| formula | symmetry | method | result |
|---|---|---|---|
| MnCo2NiPt4 | Fmm2 | DFT (r2SCAN) | density 15.34 g/cm³; mean distance to the nearest neighbour 2.631 Å; lattice constant a 5.434 Å; lattice constant b 8.733 Å; lattice constant c 9.232 Å; mean distance from Ni to its 12 nearest neighbours 2.676 Å |
| niobium vanadium oxide (Nb₃VO₈) | Pm | DFT (r2SCAN) | density 5.081 g/cm³; mean distance to the nearest neighbour 1.965 Å; lattice constant a 4.931 Å; lattice constant b 3.068 Å; lattice constant c 9.886 Å; β of the conventional cell 90.88 ° |
| Sn4Cd4S4TeSe3 | Fmm2 | DFT (r2SCAN) | density 5.938 g/cm³; mean distance to the nearest neighbour 2.761 Å; lattice constant a 8.209 Å; lattice constant b 11.63 Å; lattice constant c 16.60 Å; mean distance from Se to its 6 nearest neighbours 2.935 Å |
| Ba₄Zn₂PNAs₂ | Pm | DFT-PBEsol | density 5.229 g/cm³; mean distance to the nearest neighbour 2.482 Å; lattice constant a 7.238 Å; lattice constant b 4.254 Å; lattice constant c 9.408 Å; β of the conventional cell 106.4 ° |